First-principles data

the yttrium indium nitride YInN2 (space group P4/mmm) ((001)-plane biaxial strain: +2%, cell clamped out of plane) was studied in PET-OMat-S (machine-learned potential), where its E_strained − E_unstrained equals 11.19 meV per atom and its average in-plane stress (tensile positive) equals 6.002 GPa.
Na2NiO2 (space group Immm) (+1% uniaxial strain along [100]) was studied in LDA, where its E_strained − E_unstrained equals 0.871 meV per atom and its stress along the uniaxial loading direction (positive for tension) equals 2.406 GPa.
Within PBEsol, GeSiO4 (space group Cmmm) (under biaxial strain of +1% in the (001) plane) is found to have an E_strained − E_unstrained of 2.178 meV per atom and an average in-plane stress (tensile positive) of 4.266 GPa.
Within r2SCAN+D3(BJ), BeIBr (space group Ima2) (under biaxial strain of -3.6% in the (001) plane) is found to have an E_strained − E_unstrained of 6.886 meV per atom and an average in-plane stress (tensile positive) of -1.041 GPa.
Within PBEsol, Ge3SiO8 (space group R-3) (under biaxial strain of -3% in the (10-10) plane) is found to have an E_strained − E_unstrained of 29.72 meV per atom and an average in-plane stress (tensile positive) of -19.80 GPa.
the indium gallium selenide In3GaSe4 (space group P3m1) (under biaxial strain of -1% in the (10-10) plane) was studied in PBE+D3(BJ), where its E_strained − E_unstrained equals 0.998 meV per atom and its average in-plane stress (tensile positive) equals -0.586 GPa.
TiZrCaSrO6 (space group P-42c) (uniaxial strain ε = +1% along [001]) was studied in rigid-ion Morse (force field), where its E_strained − E_unstrained equals 1.211 meV per atom and its stress along the uniaxial loading direction (positive for tension) equals 2.991 GPa.
Within GFN1-xTB (tight binding), In7NP3As3 (space group Imm2) (under biaxial strain of +1.5% in the (001) plane) is found to have an E_strained − E_unstrained of 2.343 meV per atom and an average in-plane stress (tensile positive) of 0.974 GPa.
Pt2ZnAg (space group P4/mmm) (-3% biaxial strain in the (001) plane, other dimensions held) was studied in MACE-MPA-0 (machine-learned potential), where its E_strained − E_unstrained equals 33.10 meV per atom and its average in-plane stress (tensile positive) equals -12.43 GPa.
Within MACE-MPA-0 (machine-learned potential), the Mo-Co-Zn compound MoCoZn2 (space group P4/mmm) (+6.75% [001]/[110] shear strain) is found to have an E_strained − E_unstrained of 17.98 meV per atom and a shear stress of 6.284 GPa.
Within AM05, the indium gallium nitride InGaN2 (space group P3m1) (under biaxial strain of +1.5% in the (11-20) plane) is found to have an E_strained − E_unstrained of 5.036 meV per atom and an average in-plane stress (tensile positive) of 3.955 GPa.
Within r2SCAN, manganese(IV) oxide (MnO2) (space group P42nm) (under biaxial strain of +3% in the (001) plane) (remark: doubtful) is found to have an E_strained − E_unstrained of 20.34 meV per atom.
Within rigid-ion Morse (force field), MgZnO2 (space group Pmn21) (-1.5% uniaxial strain along [001]) is found to have an E_strained − E_unstrained of 0.492 meV per atom and a stress along the uniaxial loading direction (positive for tension) of -0.816 GPa.
SnSi7C8 (space group P3m1) (-3% uniaxial strain along [0001], other dimensions held) was studied in MACE-MPA-0+D3(BJ) (machine-learned potential), where its E_strained − E_unstrained equals 17.21 meV per atom and its stress along the uniaxial loading direction (positive for tension) equals -17.36 GPa.
Within PBE, In4P3Sb (space group Amm2) (+2.4% uniaxial strain along [010]) is found to have an E_strained − E_unstrained of 3.606 meV per atom and a stress along the uniaxial loading direction (positive for tension) of 1.663 GPa.
In5Al2P2As5 (space group R3m) (+2% uniaxial strain along [0001], other dimensions held) was studied in GFN1-xTB (tight binding), where its E_strained − E_unstrained equals 2.932 meV per atom and its stress along the uniaxial loading direction (positive for tension) equals 1.839 GPa.
germanium(IV) oxide (GeO2) (space group Pccn) ((001)-plane biaxial strain: +4.5%, cell clamped out of plane) was studied in rigid-ion Morse (force field), where its E_strained − E_unstrained equals 46.48 meV per atom and its average in-plane stress (tensile positive) equals 9.207 GPa.
Within PBEsol, the silver copper oxide AgCu7O4 (space group P2/m) (under biaxial strain of +1.5% in the (010) plane) is found to have an E_strained − E_unstrained of 1.340 meV per atom and an average in-plane stress (tensile positive) of 1.179 GPa.
the tungsten molybdenum nitride WMoN2 (space group C2/m) (uniaxial strain ε = -1% along [010]) was studied in PBE, where its E_strained − E_unstrained equals 1.804 meV per atom and its stress along the uniaxial loading direction (positive for tension) equals -5.181 GPa.
Within SevenNet-l3i5 (machine-learned potential), In2Ga2Al3P7 (space group I-4m2) (-3% uniaxial strain along [001], other dimensions held) is found to have an E_strained − E_unstrained of 6.872 meV per atom and a stress along the uniaxial loading direction (positive for tension) of -3.284 GPa.
Within MACE-MPA-0 (machine-learned potential), Pb2NbTiO6 (space group P4/mmm) (+3% uniaxial strain along [110]) is found to have an E_strained − E_unstrained of 6.171 meV per atom and a stress along the uniaxial loading direction (positive for tension) of 5.016 GPa.
SrCdZnAs2 (space group P3m1) (+3% biaxial strain in the (0001) plane) was studied in r2SCAN+D4, where its E_strained − E_unstrained equals 14.82 meV per atom and its average in-plane stress (tensile positive) equals 3.113 GPa.
Within MACE-MPA-0 (machine-learned potential), a sheet of SnGeSe2 (+1% uniaxial strain along a shortest lattice vector) is found to have an E_strained − E_unstrained of 0.211 meV per atom and a σ_2D (uniaxial, tensile positive) of 0.147 N/m.
Within r2SCAN, hafnium titanate (HfTiO4) (space group I-4m2) ((001)-plane biaxial strain: +2.4%, cell clamped out of plane) is found to have an E_strained − E_unstrained of 20.54 meV per atom and an average in-plane stress (tensile positive) of 10.30 GPa.